1. Ge_Ti-doped cubic SrTiO3 (Pm-3m) at 12.5% Ti-site occupancy (2.1×10^21 cm^-3), periodic charge-neutral doping, pristine r2SCAN lattice constants, SOC not included: TASK on r²SCAN geometries (remark: not checked against measurements) conduction electron group velocity as a fraction of the undoped band's at the filling level for one electron per dopant atom, corrected for folding by the dopant superlattice 0.95, spectral weight retained by the unfolded CB at the energy that one electron per dopant would fill it to 88 %, site-projected CB weight on Ge (at the filling level for 1 electron/dopant) 0.2 %, CB weight on replaced host atom (undoped, at E_F for n = N_dopant) 12 %
2. W(110) with 7.1 × 10¹⁴ F atoms/cm² adsorbed onto its 0.5 ML (2×1) phase of threefold-hollow O, reaction HF(g) → F(surface) + 1/2 H2(g), simulation cell with a 1.13 nm² cross-section parallel to the surface: rev-vdW-DF2//r²SCAN+rVV10 (remark: r2SCAN+rVV10 missed its lab check; a rebuilt layer, which a real surface needn't reach) ΔE_r averaged over coverage from 0 to this value -0.92 eV
3. Al4Sb3As (P-43m), B on Sb's site, an ordered alloy, in the growth that favours it most, with chemical potentials relative to the elements of -0.1 eV for B and -0.48 eV for Sb: r²SCAN+rVV10 with HSE06 band edges (remark: not checked against measurements) formation energy in the -2 charge state with the Fermi level at the valence band maximum 3.53 eV, formation energy for E_F in the middle of the band gap 2.10 eV
4. amorphous oxide with a metal composition of In:Ga:Zn = 4:1:1, Zn atom (bonded to 5 O; 3.39 Å from the defect) at an O vacancy (charge +2; the missing O was bonded to 2 In and 1 Zn; nearest metals In at 2.3 Å, Zn at 2.4 Å, In at 2.6 Å, Zn at 2.9 Å and In at 3.1 Å): r²SCAN (remark: such values missed their lab check; a learned potential made the glass) QCC C_Q for Zn-67 9.3 MHz, electric field gradient asymmetry parameter 0.81
5. amorphous Ta36Si14N50 with one added P atom, seeded in the largest open-volume sites and relaxed, site-averaged: PBEsol on r²SCAN geometries (remark: the same calculation in r2SCAN missed its lab check; a learned potential made the glass; the glass settled further at some sites; an estimate, as the glass settled further at some sites; single hops understate the barrier to diffusion) E_sol(TS) of the lowest-barrier hop, ref. bulk P 1.22 eV
6. interstitial C at the metastable form of the coincidence interface of Si-terminated NiSi2(111) with N-terminated TiN(111), A = 0.88 nm² per solute, coincidence lattice of 7:12 surface meshes, azimuthal rotation 10.9°, TiN strained by -2.8% and -2.8%: r²SCAN (remark: not checked against measurements; an idealized interface, with no sites tried inside the TiN; the clean interface may be only metastable; the fracture surfaces are metastable; the conductor would break within itself first) ΔE_FS of an interstitial solute, bulk NiSi2 site to NiSi2 fracture surface (negative if bound) -2.34 eV
7. the reaction Ru(C6H6)(chd)* → Ru(cyclo[CH2CHCHCHCHCH])(C6H6)* + H* on Al-terminated RuAl(100) precovered with 6.2 CH3 per nm², 1.61 nm² cell, chd: 1,3-cyclohexadiene: r²SCAN+rVV10//rev-vdW-DF2 (remark: the same calculation in rev-vdW-DF2 missed its lab check on clean surfaces' barriers) activation energy from the adsorbed reactant 0.89 eV, E_TS(covered) − E_TS(clean), both relative to the gas phase -0.29 eV
8. the reaction SiI2CH3* → CH3* + SiI2* on Si/Ti-terminated Ti5Si3(0001): harmonic transition-state theory on rev-vdW-DF2 (remark: this method missed its lab check on barriers; the program warned about an electronic state) log10(k_f/s⁻¹) at 200 °C -2.7, log10(k_f/s⁻¹) at 300 °C 0.1, log10(k_f/s⁻¹) at 400 °C 2.1, log10 of the reverse reaction rate per site in s⁻¹ at unit coverages and 300 °C -5.0
9. gas-phase dissociative ionization e⁻ + GeEt2Cl2 → GeEtCl2 + C2H5⁺ + 2 e⁻: CCSD(T)//ωB97X-D3(BJ) (remark: not checked against measurements) minimum energy thermochemically required for the reaction at 0 K 11.41 eV
10. rupture of the Sc-N linkage in the ScF2(H2O)-NHSc(OH)2(H2O) cluster (a model of ScN) by H2O2 with its O-O bond intact, in water, pathway with the entering group first bound to the metal, at 1 M etchant with 3 more explicit waters: LC-ωPBE-D3(BJ)/SMD//B3LYP-D4 (remark: this method missed its lab check; the metal has fewer neighbors than in many solids, so may react far more easily than its film; the metal may hold too few waters; ωB97M-V's barriers on metals are below measured ones; forms with a further bridge, which can be much lower, were left out) maximum Gibbs energy rise from the reactants or any minimum to a later transition state at 25 °C 43.9 kJ mol⁻¹, per-bond log10 TST rate (rate in s⁻¹) for 1 M etchant at T = 25 °C 5.1
11. H/Ge(111) at a coverage of one H on every top-layer Ge atom, etch step (*Ge)GeH3 + H2O(g) → *GeH + GeH3(OH)(g) (H2O breaking the last Ge-Ge back bond), computational cell spanning 1.25 nm² in the surface plane: rev-vdW-DF2//r²SCAN+rVV10 (remark: r2SCAN+rVV10 missed its lab check on barriers) E_a (from the adsorbed state) 1.43 eV, E(TS) − E(separated reactants) 1.31 eV, reverse barrier from the adsorbed products 0.99 eV, overall barrier height (greatest energy of any state above any preceding one, desorption steps included) 1.43 eV
12. amorphous In-Ga-Zn oxide (In:Ga:Zn = 5:1:3), O atom (bonded to 3 In and 1 Zn; 3.19 Å from the defect) at an O vacancy with one H 2.5 Å away (charge -1; as H on metal; the missing O was bonded to 3 In and 1 Zn; the metals nearest to the vacant site are In at 1.6 Å, In at 1.8 Å, Zn at 2.7 Å, In at 2.7 Å and In at 3.3 Å): HSE06 on r²SCAN geometries (remark: such values missed their lab check; a learned potential made the glass; metals trap two of the electrons, and in HSE06 such forms are almost never as stable as charge +1) oxygen-17 quadrupolar coupling C_Q 3.55 MHz
13. reaction of SiBr2F2 with HF to form SiBrF3 and HBr in the gas phase: ωB97M-V//ωB97X-D3(BJ) (remark: this method missed its lab check on activation energies) enthalpy barrier at 298 K with respect to the free reactants on the singlet potential energy surface 100.7 kJ mol⁻¹
14. hydroxylated anatase TiO2(001), with 4.7 terminal OH per nm², band of the bend of OH bonded to Ti (mixed with the Ti-O stretch of OH bonded to Ti; the 2nd highest in wavenumber of 4 such; 2 modes per cell), 1.3 nm² cell: rev-vdW-DF2 (remark: not checked against measurements; the real surface's full reconstruction is left out) IR band intensity per simulation cell (electric field along the surface normal) 21 km/mol
15. zinc sulfide (ZnS) (F-43m), Mg_Zn at the perfect screw dislocation, Burgers vector 1/2⟨110⟩, line along ⟨110⟩, core structure: shuffle set, in the middle of a six-membered ring, one defect per 15.2 Å of line: r²SCAN d_NN(Mg), bulk, q = 0 2.42 Å, net charge on the magnesium atom from Löwdin population analysis, for the bulk defect with total charge 0 1.45 e, relaxation volume Ω_rel in the bulk for charge state 0 5.9 Å^3
16. ScAl (Pm-3m), free-standing 1.91 nm thick (110) film, 8 atomic layers, 300 K, current along [001]: r²SCAN (remark: not checked against measurements) ballistic conductance per unit width G/W 9.74 G₀/nm, ballistic conductance per unit area 0.396 ×10¹⁵ S/m², ballistic conductance per area normalized to the bulk value 1.04, CRTA conductivity divided by the bulk value at identical τ 0.902
17. Si3H8(ads) → SiH3SiHSiH3(ads) + H(ads) on Si-terminated Mo3Si(110), N(CH3)2-precovered at 3.7 nm⁻², 1.35 nm² of surface per periodic cell: harmonic transition-state theory on r²SCAN+rVV10//rev-vdW-DF2 (remark: the same calculation in rev-vdW-DF2 missed its lab check on clean surfaces' barriers; the layer rearranges into a higher form than its reference, and a lower one may exist; the search may have missed a lower arrangement of the layer) log10 of the reactive uptake coefficient at 300 °C, excluding site blocking by the layer 0.0
18. 2H-AlN, Cr on the Al site, charge +2, spin 1/2, about Cs symmetry, nucleus: Al with 4 N at 1.86 to 1.99 Å, 3.11 Å from the atom with the most spin, mean of 4 alike: PBEsol on HSE06 geometries ²⁷Al nuclear quadrupole coupling constant (NQCC) 9.23 MHz, Voronoi atomic spin population ρ 0.006 electrons
19. amorphous In-Ga-Zn oxide (In:Ga:Zn = 1:2:1), O atom (bonded to 2 In and 2 Ga; 3.89 Å from the defect) at interstitial H (charge +1; as a hydroxyl; nearest metals Zn at 2.3 Å, In at 2.4 Å, Ga at 2.6 Å, In at 2.6 Å and Ga at 2.8 Å): r²SCAN (remark: such values missed their lab check; a learned potential made the glass; the sign means little, as η is near 1) oxygen-17 quadrupolar coupling C_Q -1.72 MHz, electric field gradient asymmetry parameter 0.92
20. zircon-type HfSiO4, missing Hf atom next to a missing O atom, defect charge of 0: r²SCAN (remark: such values missed their lab check) initial-state shift in Si 2p core-electron binding energy (ΔCEBE) from its perfect-crystal value, for a single atom 3.4 Å from the defect center 0.54 eV, initial-state shift in O 1s core-electron binding energy (ΔCEBE) from its perfect-crystal value, for a single atom 3.5 Å from the defect center 0.61 eV, initial-state shift in O 1s core-electron binding energy (ΔCEBE) from its perfect-crystal value, for a single atom 5.1 Å from the defect center 1.13 eV
21. Ru (P63/mmc), decohesion at a (0001) layer of tellurium atoms substituting for ruthenium, Te coverage 3.95 atoms nm⁻² or 1 per 4 primitive 1×1 cells, no net cell charge, cleavage through a 2.13 Å interlayer gap: r²SCAN traction at a rigid opening displacement of 2.2 Å 5.44 GPa
22. diamond (C), substitutional Be next to substitutional Si, charge 0, atom: C with 3 C at 1.52 to 1.54 Å and 1 Si at 1.80 Å, 1.8 Å from the defect: r²SCAN ΔSCF (remark: such values missed their lab check; one k-point can split like atoms by about 0.3 eV) ΔE_B(C 1s) relative to the perfect crystal -1.37 eV, initial-state C 1s binding-energy shift with respect to the pristine crystal -1.36 eV, ΔE_B(C 1s) due to final-state effects (vs. the pristine host) -0.01 eV
23. a-InGaO (In:Ga = 2:1), O atom (bonded to 3 In and 1 Ga; 2.99 Å from the defect) at interstitial H (charge -1; as a hydroxyl; nearest metals In at 2.4 Å, Ga at 2.4 Å, In at 2.6 Å, In at 2.6 Å and In at 3.1 Å): LAK on r²SCAN geometries (remark: such values missed their lab check; a learned potential made the glass; metals trap two of the electrons, and in HSE06 such forms are almost never as stable as charge +1; includes a lasting rearrangement of the glass) oxygen-17 quadrupolar coupling C_Q -1.88 MHz
24. the reaction NH3* + I* → NH2* + HI* on Al-terminated D023-ZrAl3(110): r²SCAN+rVV10//rev-vdW-DF2 (remark: the same calculation in rev-vdW-DF2 missed its lab check) ΔE‡ from the separately adsorbed reactants 2.10 eV
25. N2 O1 Si2 (Cmc21), Al on the Si site next to B on the Si site, charge 0, spin 1, about C1 symmetry, nucleus: Si with 1 O at 1.62 Å and 3 N at 1.70 to 1.77 Å, 1.77 Å from the atom with the most spin: PBEsol on HSE06 geometries Voronoi atomic spin population ρ 0.004 electrons
26. amorphous phase of InGaZnO4 (3 K/ps quench), O atom (of a hydroxyl; neighbours Ga at 1.94 Å (which has 5 O), In at 2.29 Å (6 O), In at 2.62 Å (6 O); H at 0.972 Å; 0.97 Å from the defect) at interstitial H (charge +1; as a hydroxyl; nearest metals Ga at 2.5 Å, In at 2.7 Å, Ga at 2.9 Å, In at 3.1 Å and Zn at 3.1 Å): r²SCAN with a full core hole (remark: such values missed their lab check; a learned potential made the glass) E_onset(with defect) − E_onset(without defect) for the same atom's O K-edge absorption 1.87 eV, shift in the center of gravity of the O K-edge absorption relative to the same atom without the defect 0.76 eV
27. ZB GaAs, W interstitial, charge +1, spin 1/2, about C3v symmetry, nucleus: As with 4 Ga at 2.46 to 2.50 Å and 1 W at 2.89 Å, 2.89 Å from the atom with the most spin, mean of 3 alike: HSE eQV_zz/h at the ⁷⁵As nucleus 69.0 MHz, asymmetry parameter η 0.71, Voronoi atomic spin population ρ -0.002 electrons, integrated s spin density inside the atomic PAW sphere -0.001 electrons, PAW-sphere p spin population of the atom -0.008 electrons, atomic d spin population ρ_d (PAW sphere) 0.001 electrons
28. m-ZrO2, Ga on the Zr site next to N on the O site, charge -1, spin 1/2, on the O site with 3 Zr at a mean 2.09 Å, about C1 symmetry, nucleus: N with 1 Ga at 1.98 Å and 2 Zr at 2.20 to 2.21 Å, part of the defect and with the most spin: PBEsol on HSE06 geometries (remark: this charge is never the stable one) a_iso(¹⁴N) 17.5 MHz, nitrogen-14 anisotropic hyperfine parameter (A∥ − a)/2 34.9 MHz, ¹⁴N quadrupole coupling constant e²qQ/h 5.41 MHz, Voronoi atomic spin population ρ 0.823 electrons
29. adsorbate-free Pt(111), O atom (in Cl3MoO; bonded to Mo) of the adsorbed product of the step MoOCl4 → MoOCl3* + Cl*, at a coverage of 0.94/nm²: r²SCAN ΔSCF on r²SCAN+rVV10 geometries (remark: its lab check passed, but had no case like this; the program warned about the relaxation's electronic state; the product may have lower forms) O 1s BE (vs. E_F, one-point calibration to experiment) 530.14 eV
30. clean (0001)-oriented α-Al2O3 surface, surface Al atom (bonded to 3 O, and to Cl of the adsorbate; 0.3 Å above the adsorbate-free surface's top heavy atom; one of 3 alike) beside reacted WCl6 (split into Cl5OW (with O from the slab, on Al) and Cl (on Al)), at a coverage of 0.73/nm²: HSE06 ΔSCF on r²SCAN+rVV10 geometries (remark: its lab check passed, but had no case like this; other products may be lower) XPS chemical shift of Al 2p3/2 from the substrate component -0.02 eV
31. a-InZnO (In:Zn = 1:1), 12 O atoms (those within 4 Å of the defect) at an O vacancy (charge +2; the missing O was bonded to 2 In and 2 Zn; nearest metals Zn at 2.1 Å, In at 2.3 Å, Zn at 2.5 Å, In at 3.0 Å and In at 3.6 Å): r²SCAN (remark: not checked against measurements; a learned potential made the glass; includes a lasting rearrangement of the glass; without the cell's charged background, about 0.2 eV higher per unit of positive charge) average initial-state O 1s BE shift vs. the same atoms in the defect-free cell 0.13 eV
32. a shorted capacitor of tetragonal (P42/nmc) ZrO2 (100) between Ta-ended TaN(111) electrodes, 8 cation planes thick, clamped to the polar phase's lattice, pseudocubic indices, fourfold axis in the plane along the polar phase's long axis, rock-salt TaN strained to fit the film, abrupt single-domain model: RPBE on r²SCAN+rVV10 geometries (remark: not checked against measurements; an electrode reconstructed; an electrode reconstructed in the reference capacitor) relative energy E_rel (reference: same electrode/film/electrode stack with a polar film) 23 meV per formula unit